Formula & Symmetry & Case & Functional & Remark & Result & measured \\
\hline
Sc2GaAlN4 & P4/mmm & -1.2% biaxial strain in the (001) plane & HSE & - & calculated smallest direct gap 1.895 eV; energy relative to the unstrained cell 4.352 meV/atom; mean in-plane stress, positive in tension -5.707 GPa & - \\
TiCuSiP & P4/nmm & - & LDA & - & volume 13.0 Å³ per atom & - \\
La$_{2}$TiNbGe$_{2}$ & P$\bar{4}$m2 & +2% biaxial strain in (001), no Poisson relaxation & GGA-PBEsol & without LO-TO splitting & highest zone-center phonon 243 cm⁻¹ & - \\
Ca2GaSi & Amm2 & - & r²SCAN & - & lattice constant a 4.084 Å; lattice constant b 4.439 Å; lattice constant c 11.02 Å; density 2.958 g/cm³; mean distance to the nearest neighbour 2.824 Å & - \\
Bi$_{2}$OTe$_{2}$ & C2/m & - & HSE06+D3(BJ) & without LO-TO splitting & highest zone-center phonon 526 cm⁻¹ & - \\
Ag5InSb & P4/mmm & - & GGA-PBEsol & - & bulk modulus 84 GPa & - \\
GeS$_{2}$ & P4$_{2}$/nmc & - & HSE06+D3(BJ) & - & calculated band gap 2.37 eV & GeS2 (amorphous): optical gap 3.07 eV \\
L12 PtNi3 & Pm-3m & -1% biaxial strain in the (110) plane & PET-OMat-S (machine-learned potential) & without LO-TO splitting & highest zone-center phonon 264 cm⁻¹ & - \\